| Formula | Case | Method | Remark | Stable charge state across the band gap of bixbyite In2O3 [e] |
|---|---|---|---|---|
| near-interfacial W-on-In defect (H added) in Al2O3 (amorphous) on In2O3(001) (bixbyite) | 6.6 Å into the bixbyite In2O3 from interface 1 | DFT (r2SCAN) | one site in one model; shallow levels aren't counted; the passivant doesn't stay bonded at the defect | 4 |